DFT results

| Formula | Symmetry | System | Method | Remark | Result | lab value |
|---|---|---|---|---|---|---|
| CsPbBrCl2 perovskite | P4/mmm, No. 123 | ε_[001] = +2.25%, uniaxial | PBEsol | - | average strain perpendicular to the loading direction -0.229 % | - |
| TaMoS4 | - | sheet, +1% uniaxial strain in its plane, at right angles to a shortest lattice vector, other dimensions held | PBEsol | - | electron work function 6.0 eV | - |
| Sn2FeNbO6 | P4/mmm, No. 123 | - | PBEsol | doubtful | unit-cell parameter c 7.794 Å; shortest Fe–neighbor distance in the first coordination shell 1.917 Å | - |
| NbMoS4 | - | sheet, uniaxially strained in-plane by +1.5%, normal to a shortest lattice vector, remaining dimensions unchanged | PBE | - | density of states N(E) averaged over approximately EF ± 0.2 eV 0.467 states/eV per atom | - |
| rock-salt SrSe | - | at 2 GPa | GW (G0W0 from PBE) | - | calculated lowest direct band-gap energy E_dir 4.100 eV | SrSe (NaCl structure, Fm-3m) at ambient pressure: smallest direct gap 4.47 eV (2 K, at X) |
| LiRhPtBi | F-43m, No. 216 | - | PBEsol | - | volume 16 Å^3/atom | - |
| BeZnS2 | R3m | +3% biaxial strain in the (0001) plane, other dimensions held | AM05 | - | calculated lowest direct band-gap energy E_dir 3.280 eV | - |
| CaH4ZnO4 | - | sheet, biaxially strained in plane by +1% | PET-OMat-S+D3(BJ) (machine-learned potential) | - | strain energy 0.852 meV per atom; average in-plane stress σ2D (+ tensile, − compressive) 0.676 N/m | - |
| karrooite (MgTi2O5) | Cmcm, No. 63 | - | GFN1-xTB (tight binding) | - | calculated energy band gap 1.8 eV | band gap 3.4 eV (pseudobrookite) |
| Cs2Al2SO3 | R-3m, No. 166 | - | MACE-MPA-0 (machine-learned potential) | - | volume 21 Å^3/atom | - |
| GePbCSn | Pmm2, No. 25 | - | MACE-MPA-0 (machine-learned potential) | doubtful: it relaxed to a cell whose proportions differ from the given one's by over 8% | volume 24 Å^3/atom | - |
| CoCuAl | I4mm, No. 107 | - | PBEsol | without LO-TO splitting | ω_max(Γ) 328 1/cm | - |
| Hf2TiC3 | P-3m1, No. 164 | - | PBEsol | - | volume 11 Å^3/atom | - |
| 2H-WS2 | P63/mmc | - | GFN1-xTB (tight binding) | doubtful: it relaxed to a cell whose proportions differ from the given one's by over 8% | K0 63 GPa | bulk modulus 61 GPa |
| Y4MgZnS8 | F-43m, No. 216 | ε_[111] = +1.5%, uniaxial | LDA | - | calculated lowest direct band-gap energy E_dir 0.945 eV | - |
| Ba3SrTa2O9 | P-3m1, No. 164 | biaxial ε∥ = -3%, (0001) plane | HSE06@PBE | - | calculated energy band gap 5.1 eV | - |